First-principles data

r²SCAN gives interstitial F at the coincidence interface of Al3Sc(111) with Si-terminated 3C-SiC(111) (most stable site, one solute atom per 1.16 nm², matched at 4:13 surface cells, rotated by 13.9°, SiC strained by 4.1% and 4.1%) (remark: an idealized interface, with no sites tried inside the SiC) a nearest Si neighbour distance from the F solute of 1.59 Å, a nearest Sc neighbour distance from the F solute of 1.92 Å, a QTAIM charge of the F solute of -0.93 e and a V_Voronoi of the F solute of 14.5 Å³.
harmonic transition-state theory on optB88-vdW//rev-vdW-DF2 gives CH₃CH₂I* dissociation to CH₃CHI* + H* on CH₂CHCH₂/Rh(111) with 3.0 CH₂CHCH₂ species/nm² (1.01 nm² cell) (remark: the same calculation in rev-vdW-DF2 missed its lab check on clean surfaces' barriers; the layer rearranges into a higher form than its reference, and a lower one may exist; an adsorbed state may be short-lived; the barrier may be too high, as the path starts above the reactants' lowest state) a log10 of the reverse rate coefficient in s⁻¹ per surface site at 300 °C, for unit coverages of the reacting species of 8.7.
PBEsol ΔSCF on r2SCAN+rVV10 geometries predicts that a C atom (in C8H25HfN4; bonded to 3 H and N; one of 8 alike) of reacted Hf(NMe2)4 (turned into C8H25HfN4 (with H from the slab, on O)) on (0001)-oriented 4H-SiC with a single OH attached to every outermost silicon atom (coverage 1.02 per nm²) (remark: not checked against measurements; an idealized termination; other products may be lower) has a core-level C 1s binding-energy shift relative to C bonded to 3 H and N in gaseous Hf(NMe2)4, a mean over 8 such atoms of -0.44 eV.
RPBE//rev-vdW-DF2 predicts that CH₃CH(CH₃)NC(C)NCH(CH₃)CH₃ on the Co/Si-terminated (110) surface of CoSi₂ (remark: the same calculation in rev-vdW-DF2 missed its lab check) has an E_form (ref. CH₄(g), NH₃(g), H₂(g)) of 9.72 eV.
transition-state theory on r2SCAN+rVV10 with RPBE's prefactor gives Rh_1 on Ni(100) (remark: this method missed its lab check on barriers; the prefactor is assumed, and may be tenfold off) a rate constant kex(25 °C) per path for exchange with a surface atom of 8.8e-08 s⁻¹, a rate constant kex(100 °C) per path for exchange with a surface atom of 0.00074 s⁻¹, a rate constant kex(250 °C) per path for exchange with a surface atom of 22 s⁻¹ and a rate constant kex(400 °C) per path for exchange with a surface atom of 6600 s⁻¹.
PBEsol at r2SCAN's lattice gives a substitutional Ga impurity at the In site complexed with a substitutional C impurity at the O site in bixbyite In₂O₃ (Ia3̄, No. 206) (charge +2, C1 symmetry, local vibrational mode: the 2nd highest of 3 found about its light atoms) (remark: its lab check passed, but had no case like this) a wave number within the harmonic approximation of 1373 cm⁻¹.
r²SCAN gives amorphous Ru₇₀Ta₃₀ with one added Mg atom (relaxed from the largest voids, mean over sites) (remark: not checked against measurements; a learned potential made the glass; other atoms move most in some hops; some hops don't start from their lowest state) a dissolution energy at the saddle point of the lowest-barrier hop, relative to bulk Mg of 2.42 eV.
ωB97X-D3(BJ) gives the reactant complex of the gas-phase oxidative addition Ir(Me-amd)(CO)₂ + HI → IrH(Me-amd)I(CO)₂ (singlet; Me-amd: N,N'-dimethylacetamidinate) a relative entropy at 298 K and 1 bar (vs. separated reactants) of -152.0 J/(mol K) and a Hirshfeld charge of the first reactant fragment of 0.19 e.
PBEsol ΔSCF on r2SCAN geometries gives an O vacancy defect complexed with a substitutional La impurity at the Zr site in tetragonal ZrSiO₄ (I4₁/amd, No. 141) (charge +1, atom: Si with 4 O at 1.60 to 1.75 Å, 2.5 Å from the defect) (remark: such values missed their lab check; the frozen core may make Si's shifts 10 to 20% too large) an EB(Si 2p) − EB(Si 2p, perfect crystal) of 0.66 eV.
r2SCAN+rVV10 predicts that one N2 molecule in a-GeS₂ (at one cell's lowest site, centred 3.79 Å from the nearest atom of the undisturbed glass, closest contact N to S 3.41 Å, at rest) (remark: a learned potential made the glass) has a harmonic vibrational frequency of the guest's highest mode with the glass atoms frozen of 2490 cm⁻¹, a 2nd highest harmonic eigenfrequency of the guest with the glass immobilised of 100 cm⁻¹, a 3rd highest guest harmonic frequency in the frozen-host approximation of 80 cm⁻¹, a 4th highest harmonic normal-mode frequency of the gas species with the glass network fixed of 60 cm⁻¹, a 5th highest harmonic normal-mode frequency of the gas species with the glass network fixed of 50 cm⁻¹ and a 6th highest harmonic normal-mode frequency of the gas species with the glass network fixed of 40 cm⁻¹.
r²SCAN gives the H interstitial complexed with a substitutional Fe impurity at the Ga site in GaN (in its lowest form at each charge) (remark: not checked against measurements) a relaxation volume ΔV_rel of the 0 charge state of 7.3 Å³, a slope of the defect formation energy versus biaxial strain in the (001) plane (tensile positive) for charge state 0 of -151 meV/%, a dE_f/dε for uniaxial stress ∥ [100] (ε > 0 in tension, q = 0, min. over orientations) of -65 meV/% and a highest slope of formation energy vs. tensile strain among defect orientations, uniaxial stress along [100], charge 0 of -24 meV/%.
GGA-PBEsol gives ZrO₂ in the tetragonal P42/nmc structure with La replacing 6.25% of the cations, charge-balanced by vacancies on 1.56% of the O sites (clamped to the polar phase's (111) plane at +2% biaxial strain, in its own lowest orientation, one quasi-random Zr30La2O63 cell) (remark: the same calculation in r2SCAN+rVV10 missed its lab check; the tetragonal cell is distorted, and is tetragonal only on average) an energy above the polar Pca2_1 film of -7.9 meV per formula unit.
r²SCAN predicts that a Ga atom (bonded to 4 O; 3.43 Å from the defect) at an O vacancy (charge 0; the missing O was bonded to 1 Ga and 3 Zn; nearest metals Zn at 1.5 Å, Ga at 2.2 Å, Zn at 2.4 Å, Zn at 2.6 Å and Ga at 3.1 Å) in amorphous In-Ga-Zn oxide (In:Ga:Zn = 1:3:6) (remark: not checked against measurements; a learned potential made the glass; it may ionize in a larger cell; with the core hole its sign may differ) has an initial-state Ga 1s binding energy relative to the average for gallium in the defect-free film of 0.00 eV and an initial-state gallium 1s core-electron binding energy minus that of the same atom without the defect of -0.19 eV.
r²SCAN predicts that a S antisite on the Zn site in sphalerite (ZnS) (charge 0, atom: S with 3 S at 2.23 to 2.57 Å, part of the defect) has a ground-state Bader charge of S of 0.10 e and a change in S Bader charge relative to the perfect crystal of 1.04 e.
r2SCAN+rVV10 gives the band of the bend of NH bonded to two Si (the higher in wavenumber of 2 such; one mode per cell) at the reacting site before the step O-H* + SiMe3(NMe2) → O-SiMe3* + HNMe2 on (0001)-oriented β-Si₃N₄ with 6.0 OH and 6.0 NH surface species per nm² (1.5 nm² cell) (remark: not checked against measurements) an out-of-plane IR intensity per cell of 11 km/mol.
HISS gives Y on Hf's site in HfSiO4 (I41/amd) (net spin 1 μB at charge 0 and 0 μB at charge -1) (remark: the carrier changes its orbital on the way; from an extrapolated curve; such barriers missed their lab check, and real ones can be far lower) a classical hole-capture energy barrier from the crossing of the configuration-coordinate curves, initial charge -1 of 0.11 eV and a hole capture barrier from Marcus theory (initial charge state -1) of 0.13 eV.
LAK with a full core hole on r2SCAN geometries predicts that the O atom (of those within 4 Å) whose 1s level changes most at an O vacancy (charge +2) in indium zinc oxide (amorphous, 1 In per 1 Zn) (remark: such values missed their lab check; a learned potential made the glass; some sites aren't minima in HSE06; some sites include a lasting rearrangement of the glass) has a mean O K-edge XAS centroid shift for the 8 sites bonded to 3 In and 1 Zn, relative to the same atom in the defect-free structure of -0.14 eV and a mean O K-edge XAS centroid shift for the 6 sites bonded to 1 In and 3 Zn, relative to the same atom in the defect-free structure of -0.02 eV.
rev-vdW-DF2 gives an ordered monolayer of the thiol C11H22S (R-SH → RS* + ½ H2, R = undec-10-enyl) on adsorbate-free Al(111) surface (4.84 molecules per nm², 1 per cell) (remark: this kind of calculation missed its lab check; such tilts were far too large) a tail tilt angle θ from the surface normal of 34 degrees.
rev-vdW-DF2//r2SCAN+rVV10 predicts that the removal of one surface atom as SrF2(g) on SrO-terminated, hydroxylated and reconstructed tetragonal SrTiO₃(001) surface with two-Sr-bridging OH and lattice OH, after exchanging 3.3 OH per nm² for F (1.21 nm² cell) (remark: not checked against measurements; an upper bound) has a removal energy at the easiest site found, with any ligands taken from the surface of 4.30 eV.
r2SCAN with a full core hole predicts that the mean spectrum of 8 random O atoms in amorphous Ga-Zn oxide (Ga:Zn = 1:5) (defect-free, quenched sample 6, 1 eV broadening, energy scale calibrated to ZnO's measured peak) (remark: such values missed their lab check; a learned potential made the glass) has an O K-edge onset energy (σ = 0.25 Mb) of 532.25 eV, a center of gravity of the O K-edge absorption from 528 to 548 eV of 538.55 eV and an O K-edge absorption peak energy (single peak) of 535.0 eV.
ωB97M-V/SMD//B3LYP-D4 with no outer waters gives Cr(C₆H₄O₂)₂(H₂O)₂⁻ (aq) (octahedral, quartet, ligand bound by 4 phenolic O; ligand, in any protonation state: catecholate) a q_IAO(Cr) of 1.47 e, a mean intrinsic atomic orbital charge per catecholate ligand of -1.37 e, a ⟨q_IAO⟩ of the H₂O ligands of 0.14 e, a max q_IAO(H) of 0.436 e and a spin population on Cr of 2.89.
LAK on r2SCAN geometries predicts that an O atom (bonded to 1 In, 2 Ga and 1 Zn; 3.18 Å from the defect) at an O vacancy (charge 0; the missing O was bonded to 3 Ga; nearest metals Ga at 1.4 Å, Ga at 1.7 Å, Ga at 2.0 Å, Ga at 3.3 Å and Ga at 3.7 Å) in amorphous phase of In-Ga-Zn-O with 1:4:1 cation stoichiometry (remark: such values missed their lab check; a learned potential made the glass; includes a lasting rearrangement of the glass) has a NQCC C_Q for ¹⁷O of -2.48 MHz.
ωB97M-V/C-PCM//B3LYP-D4 predicts that the oxidation of the Si–Ge bond in the SiGe cluster model Si(GeH₃)(OH)₂-GeH₃ by HO₂⁻ in water (4 further explicit waters, etchant at 1 mol/L, multistep oxidation) (remark: this method missed its lab check; ωB97M-V's barriers for Ge and SiGe are far above those from measured etch rates) has an activation free energy at 25 °C (largest rise from the reactants or any earlier minimum) of 36.0 kJ mol⁻¹ and a log₁₀(k_TST/s⁻¹) per bond (25 °C, [etchant] = 1 M) of 6.5.
r2SCAN+rVV10 with PBEsol's Born charges and ε∞ predicts that perovskite BaTiO3 with 4 Nd for Ba and 4 Al for Ti in 8 formula units (one quasi-random cell, stress-free, space group Cc, pseudocubic axes a ≤ b ≤ c, single domain at 0 K and fixed strain) (remark: this method missed its lab check) has a mean zero-frequency dielectric permittivity ε(0) of 61.5, a static relative permittivity along the a axis of 54.4, a static relative permittivity along the b axis of 54.4 and a static dielectric constant along c of 75.8.